Simulation summary

Compound & Space group & System & Functional & Remark & Result \\
\hline
A15 Cr3Rh & Pm-3n & - & PBEsol+DMFT & - & largest lasting magnetic moment of any d shell in the paramagnetic regime 0.511 μ_B; instantaneous d-shell moment (maximum over sites) 2.094 μ_B \\
beta-GaTe & - & - & rev-vdW-DF2 & - & calculated E_LUMO − E_HOMO 0.134 eV \\
rhombohedral FeCo2Ni & R3m & - & PBEsol & - & lattice constant a 2.460 Å; lattice parameter c 24.26 Å; mass per unit volume 9.106 g cm⁻³; average nearest-neighbour interatomic distance 2.440 Å; minimum interatomic distance 2.420 Å \\
hexagonal MgCuAs & P6_3mc & (10-10)-oriented surface, slab thickness = 7.1 Å & r2SCAN+rVV10 & - & E_vac − E_CBM 4.27 eV \\
tetragonal RhCu4Zn5 & P4/mmm & (110)-oriented surface, slab thickness = 4.2 Å & BEEF-vdW & doubtful & average DOS within approximately ±0.2 eV of the Fermi level 0.425 states/eV per atom \\
tetragonal Au4Al3 & I4/mmm & - & optB86b-vdW & doubtful: it includes the strain energy of another functional's geometry & formation enthalpy -0.37 eV/atom \\
YZnSn & P63/mmc & As substituting for Sn, 1 in 12 & HSE06 & - & energy of substitution -0.30 eV \\
tetragonal SrAuZn2Sn & I4mm & (100)-oriented surface, slab thickness = 6.7 Å & SevenNet-l3i5 (machine-learned potential) & - & surface energy γ 0.53 J/m^2 \\
trigonal NbMoCoAl9 & P312 & Nb_Al× center (site 1 of 4), simulation box of 36 atoms & PBEsol & - & mean outward NN displacement Δr around the defect 0.026 Å; maximum host-atom displacement Δr_max 0.193 Å \\
Ca4IrPt & C2/c & - & SevenNet-l3i5 (machine-learned potential) & - & modulus of rigidity (Hill average) 15.22 GPa; VRH Young's modulus 40.77 GPa; νH 0.340; aggregate compressional wave velocity VP 3.363 km s⁻¹; polycrystalline transverse sound velocity 1.657 km s⁻¹; ΘD (elastic) 183.8 K \\
Sb2OSSe & C2/m & - & r2SCAN+D3(BJ) & - & cell volume per atom 22.8 Å3/atom \\
tetragonal AgCu2SbTe4 & I-42m & v_Ag× center, simulation box of 40 atoms & HSE06 & - & average DOS within approximately ±0.4 eV of the Fermi level 0.252 states/eV per atom \\
rhombohedral ordered Cd0.5Zn0.5S0.75Te0.25 & R3m & Se_Te center, 1 of 4 replaced & B3LYP & - & calculated widest gap in the density of states around EF 1.073 eV; calculated E_LUMO − E_HOMO 1.073 eV \\
rhombohedral Zr8Ga4B3C & R-3m & - & r2SCAN+SOC & - & average DOS within approximately ±0.4 eV of the Fermi level 0.486 states/eV per atom \\
La2Zn6Ge3 & P-62m & In substituting for Zn (7-fold site), 1 in 18 & r2SCAN & - & average DOS within approximately ±0.4 eV of the Fermi level 0.212 states/eV per atom \\
monoclinic IrPTe & P2_1/c & (001)-oriented surface, slab thickness = 6.0 Å & TPSS & doubtful: it includes the strain energy of another functional's geometry & surface energy γ 0.88 J/m^2 \\
tetragonal Al2Se3 & I4_1md & v_Al× center, Al-rich limit, 30-atom supercell & r2SCAN & - & energy of formation 3.87 eV \\
CrCoGe & P63/mmc & Al substituting for Ge, 1 in 12 & PBEsol & - & average DOS within approximately ±0.4 eV of the Fermi level 1.084 states/eV per atom; spin polarisation of the electronic states near the Fermi level 28.39 %; net spin magnetic moment per cell 26.41 μ_B; max. atomic spin moment ms 1.639 μ_B \\
orthorhombic ordered Cd0.75Hg0.25Te & Pmm2 & v_Te× center (next to 2 Cd and 2 Hg), 32-atom simulation cell, with respect to the elemental phases & r2SCAN+SOC & doubtful: it includes the strain energy of another functional's geometry & energy of formation 2.12 eV \\
Ge4Sn4SeSTe6 & I4mm & - & PET-OMat-S (machine-learned potential) & doubtful: the cell and its end members may not have kept one structure & mixing energy relative to Ge2Sn2STe3 and Ge2Sn2SeTe3 in the P4mm structure 0.387 meV atom⁻¹ \\
FeCoPt4Ni2 & I4/mmm & (100) surface, 3.8 Å film & HSE06 & - & electron work function 5.11 eV \\
monoclinic Mn2Ir2Ni5 & C2/m & - & LDA & - & average DOS within approximately ±0.4 eV of the Fermi level 1.445 states/eV per atom; spin polarisation of the electronic states near the Fermi level 19.89 %; max. atomic spin moment ms 2.696 μ_B \\
cubic CuBC4N4 & P-43m & F_C center, 1 of 16 replaced & HSE06 & doubtful: this method may have relaxed the cell to another structure than the given one & calculated widest gap in the density of states around EF 1.747 eV; calculated E_LUMO − E_HOMO 1.747 eV; max. atomic spin moment ms 0.836 μ_B \\
rhombohedral ordered Mg0.5Cd0.5S & R3m & (11-20)-oriented surface, slab thickness = 6.1 Å & r2SCAN+D3(BJ)-ATM & - & ionisation energy 6.23 eV \\
cubic Rb2VBr6 & Fm-3m & Rb_i× center, 36-atom simulation cell, with respect to the elemental phases & r2SCAN & doubtful: it includes the strain energy of another functional's geometry & energy of formation -2.24 eV \\
Sr2NiGe2 & C2/m & (010) surface, 4.3 Å film & r2SCAN & - & average nearest-neighbour interatomic distance 2.569 Å; film thickness t from the outermost nuclear positions 4.786 Å; minimum interatomic distance 2.333 Å \\
tetragonal Hf2TaRu & P4/mmm & Zr_Hf center, 1 of 16 replaced & HSE06 & doubtful: it includes the strain energy of another functional's geometry & energy of substitution 0.02 eV \\
tetragonal Fe2Pt & I4_1/amd & (001)-oriented surface, slab thickness = 5.6 Å & PBEsol+DMFT & - & largest lasting magnetic moment of any d shell in the paramagnetic regime 2.639 μ_B; instantaneous d-shell moment (maximum over sites) 2.840 μ_B \\
Hg6SeTe5 & P2 & Cl substituting for Te (site 1 of 3), 1 in 10 & PET-OMAD-S (machine-learned potential) & - & energy of substitution -0.66 eV \\
orthorhombic TiCoSn & Pnma & - & SevenNet-l3i5 (machine-learned potential) & - & modulus of rigidity (Hill average) 39.76 GPa; VRH Young's modulus 107.7 GPa; νH 0.355; aggregate compressional wave velocity VP 4.875 km s⁻¹; polycrystalline transverse sound velocity 2.312 km s⁻¹; ΘD (elastic) 302.5 K \\
rhombohedral Au3AgZn4 & R-3m & (11-20)-oriented surface, slab thickness = 6.6 Å & PBEsol & - & calculated E_gap 0.00 eV \\
tetragonal ZrPd6Ga & P4/mmm & Cu_Pd center (next to 2 Ga, 8 Pd and 2 Zr), 1 of 24 replaced & r2SCAN & - & energy of substitution 0.37 eV \\